{"compound": "K₂CdO₂", "space_group": "#72", "method": "hybrid DFT (HSE06)", "calculated band gap [eV]": 2.7}
{"compound": "nickel chromate", "space_group": "#63", "method": "DFT (PBE)", "calculated band gap [eV]": 0.9}
{"compound": "La₅Ni₂Sn", "space_group": "#140", "method": "DFT (PBEsol)", "calculated band gap [eV]": 0.0}
{"compound": "MgAu₂O₄", "space_group": "#88", "method": "hybrid DFT (HSE06)", "calculated band gap [eV]": 3.0}
{"compound": "ZnPtTe₂", "space_group": "#131", "method": "hybrid DFT (HSE06)", "calculated band gap [eV]": 0.7}
{"compound": "uranium trioxide", "space_group": "#62", "system": "no spin", "method": "DFT (r2SCAN)", "calculated band gap [eV]": 2.1, "experiment": "UO3 (phase not stated): band gap 2.3 eV"}
{"compound": "CsFeO₂", "space_group": "#9", "method": "r2SCAN+U+rVV10", "calculated band gap [eV]": 3.7}
{"compound": "AlCrSbO₆", "space_group": "#12", "method": "r2SCAN+U", "calculated band gap [eV]": 0.0}
{"compound": "trifluorosilane", "space_group": "#12", "method": "hybrid DFT (HSE06)", "calculated band gap [eV]": 9.7}
{"compound": "B1 indium nitride", "method": "hybrid DFT (HSE06)", "calculated band gap [eV]": 1.0, "experiment": "InN (P63mc): band gap 0.7 eV (approximate)"}
{"compound": "gadolinium ditelluride", "space_group": "#57", "method": "DFT (r2SCAN)", "calculated band gap [eV]": 0.0}
{"compound": "Os2HfGe", "space_group": "Fm-3m", "method": "DFT (r2SCAN)", "calculated band gap [eV]": 0.0}